Within r2SCAN+SOC, orthorhombic AlAu2Pd3 (#65) is found to have a density of electronic states g(E) within roughly 0.4 eV on either side of the Fermi level of 0.287 states/eV per atom.
Within r2SCAN+D3(BJ)-ATM, a neutral vacant S site (Va(S)) (site 1 of 10) in rhombohedral MoNb4S10 (#160) (45-atom host supercell) is found to have a density of electronic states g(E) within roughly 0.4 eV on either side of the Fermi level of 0.526 states/eV per atom.
Mn substituting for Mo (Mn(Mo)) (next to 8 Ta) in trigonal Mo4Ta5 (#164) (1-in-16 replacement) was studied in PBEsol, where its density of electronic states g(E) within roughly 0.4 eV on either side of the Fermi level equals 0.754 states/eV per atom.
A neutral vacant Mg site (Va(Mg)) (7-fold site) in trigonal La2Mg6Si3 (#157) (66-atom host supercell) was studied in HSE12 (remark: doubtful), where its density of electronic states g(E) within roughly 0.4 eV on either side of the Fermi level equals 0.216 states/eV per atom.
Bi substituting for Ta (site 1 of 2) in 4Hc-TaSe2 (P63mc) (1 in 12) was studied in rVV10, where its density of electronic states g(E) within roughly 0.4 eV on either side of the Fermi level equals 0.645 states/eV per atom.
Within OFR2, tetragonal Ni11AsSi4 (#123) (intermediate pair) is found to have a density of electronic states g(E) within roughly 0.4 eV on either side of the Fermi level of 0.671 states/eV per atom.
Neutral O at an interstitial site (O(i)) in tetragonal ZnPt2ScSr (#119) (25-atom host supercell) was studied in HSEsol, where its density of electronic states g(E) within roughly 0.4 eV on either side of the Fermi level equals 0.382 states/eV per atom.
Ti2Te3 (R-3) was studied in HISS, where its density of electronic states g(E) within roughly 0.4 eV on either side of the Fermi level equals 0.451 states/eV per atom.